Calculated properties

compound	system	functional	average anion off-centring along the polar direction, relative to the fluorite sites [angstrom]
Sn-alloyed polar Pca2₁ HfO2 with Sn on 6.25% of cation sites	(001) film at +2% biaxial strain, one quasi-random Hf30Sn2O64 cell	r2SCAN+rVV10	0.248
zinc-doped Hf0.5Zr0.5O2 in the polar Pca2_1 phase, Zn on 3.12% of cation sites with compensating V_O on 1.56% of O sites	(001) film at 0% biaxial strain, one quasi-random Zr16Hf15ZnO63 cell	r2SCAN+rVV10	0.271